According to DFT-PBE, rhombohedral Al2GaInO6 in R3, #146 (-1% biaxial strain in the (10-10) plane) has an effective mass of electrons of 0.28 m₀.
According to PBE+D4, trigonal Ga3InSe2S2 in P3m1, #156 (at 1 GPa) has an effective mass of electrons of 0.13 m₀.
According to DFT-r2SCAN, Pb2Bi2Te5 in Cm (remark: doubtful: the gap is so narrow that the bands may be inverted) has an effective mass of electrons of 0.11 m₀.
According to DFT-PBEsol, tetragonal TaHf2ScO8 in I-4, #82 (+2% biaxial strain in the (001) plane) has an effective mass of electrons of 1.70 m₀.
According to DFT-r2SCAN, monoclinic ZnMg4S5 in C2/m, #12 has an effective mass of electrons of 0.39 m₀.
According to GLLB-SC, Y3Sc2GaN6 in P3m1 (+1.6% biaxial strain in the (11-20) plane) (remark: doubtful) has an effective mass of electrons of 0.36 m₀.
At the DFT-PBEsol level, Ga3AlSb4 in Pmm2 (+0.75% uniaxial strain along [010]) (remark: doubtful: the gap is so narrow that the bands may be inverted) shows an effective mass of electrons of 0.02 m₀.
At the DFT-r2SCAN level, tetragonal Al2GaSb3 in I-4m2, #119 shows an effective mass of electrons of 0.11 m₀.
At the AM05 level, monoclinic thallium carbonate in C2/m, #12 (+1.5% biaxial strain in the (010) plane) shows an effective mass of electrons of 0.52 m₀.
At the DFT-r2SCAN level, tetragonal V6Na3N11 in P4bm, #100 (+1.2% biaxial strain in the (100) plane) shows an effective mass of electrons of 1.63 m₀.
At the RPBE level, an isolated sheet of zirconium nitride bromide (+2% biaxial strain in its plane) shows an effective mass of electrons of 0.60 m₀.
According to DFT-r2SCAN, tetragonal SnLiKN2 in P-4m2, #115 (+0.5% biaxial strain in the (100) plane) has an effective mass of electrons of 0.22 m₀.
At the DFT-PBE level, tetragonal Na2HCl in P4/mbm, #127 shows an effective mass of electrons of 0.46 m₀.
At the DFT-PBE level, Mg2TiGeO6 in R3 (-1% biaxial strain in the (0001) plane) (remark: doubtful: the differences between the cells may be largely numerical noise or rounding) shows an effective mass of electrons of 1.45 m₀.
According to DFT (LDA), orthorhombic Cd5SeTe4 in Imm2, #44 has an effective mass of electrons of 0.05 m₀.
According to DFT-PBEsol, monoclinic VTa3O10 in Pm, #6 (remark: doubtful) has an effective mass of electrons of 2.92 m₀.
At the PBE+D3(BJ) level, trigonal Hf2SSe3 in P3m1, #156 (+1.2% uniaxial strain along [11-20]) (remark: doubtful) shows an effective mass of electrons of 0.44 m₀.
At the SCAN level, tetragonal Ti2HfBa3O9 in P4/mmm, #123 (at 9 GPa) shows an effective mass of electrons of 0.65 m₀.
According to DFT-PBE, trigonal Zn5Pb2MgTe8 in P3m1, #156 has an effective mass of electrons of 0.65 m₀.
According to DFT (LDA), trigonal Mg3SSe2 in P3m1, #156 (remark: doubtful: the cell isn't fully relaxed) has an effective mass of electrons of 0.19 m₀.
According to DFT-r2SCAN, AlBN2 in P-4m2 (-2.4% biaxial strain in the (001) plane) (remark: doubtful) has an effective mass of electrons of 0.49 m₀.
At the DFT (LDA) level, orthorhombic Ga2In3P3As2 in Imm2, #44 (+1.5% biaxial strain in the (010) plane) (remark: doubtful: the gap is so narrow that the bands may be inverted) shows an effective mass of electrons of 0.03 m₀.
At the DFT-PBE level, Sc2InAlO6 in R3 (+2% biaxial strain in the (0001) plane, other dimensions held) shows an effective mass of electrons of 0.44 m₀.
At the DFT-r2SCAN level, BaPS3 in P21/c shows an effective mass of electrons of 1.15 m₀.